Calculated properties

When a Ta interstitial in Si (elemental silicon) (charge 0, spin 1/2, about C3v symmetry, nucleus: Si with 4 Si at 2.32 to 2.40 Å and 1 Ta at 2.52 Å, 2.52 Å from the atom with the most spin) is calculated with DFT-HSE06 (remark: sensitive to the k-mesh; the isotropic part lacks core polarization), the ²⁹Si A-tensor principal component of least magnitude is 20.4 MHz, the median-magnitude eigenvalue of A(²⁹Si) is 25.4 MHz and the largest-magnitude principal value of the ²⁹Si hyperfine tensor is 25.4 MHz.